According to r²SCAN, an O atom (bonded to 1 In and 2 Ga; to 1 In, 2 Ga and 1 Zn without the defect; 3.37 Å from the defect) at interstitial H (charge -1; as H on metal; nearest metals Zn at 1.7 Å, In at 1.8 Å, In at 2.8 Å, Ga at 3.3 Å and Zn at 3.5 Å) in melt-quenched amorphous InGaZnO4 (quench rate 3 K/ps) (remark: not checked against measurements; a learned potential made the glass; usually not the lowest form at this charge; without the cell's charged background, about 0.2 eV higher per unit of positive charge; with the core hole its sign may differ) has an O 1s BE shift (initial state only) vs. mean O BE of the defect-free film of 0.52 eV and an O 1s binding energy shift in the initial-state approximation, relative to the same atom without the defect of 0.17 eV.